Simulation summary

At the RPBE + Boltzmann transport level, Pd₃Be (Cmcm, no. 63) (remark: the same calculation in r2SCAN missed its lab check) shows a ρa(373 K), phonon-limited of 5.46 micro-ohm cm, a ρph along the b axis at 373 K of 8.17 micro-ohm cm, a phonon-limited electrical resistivity along c at 373 K of 11.4 micro-ohm cm and a directionally averaged electron-phonon resistivity at 373 K of 7.62 micro-ohm cm. At the PBEsol + Boltzmann transport level, Pd₂In (Pnma, no. 62) (remark: the same calculation in r2SCAN missed its lab check) shows a ρa(373 K), phonon-limited of 32.2 micro-ohm cm, a ρph along the b axis at 373 K of 13.2 micro-ohm cm, a phonon-limited electrical resistivity along c at 373 K of 9.14 micro-ohm cm and a directionally averaged electron-phonon resistivity at 373 K of 13.9 micro-ohm cm.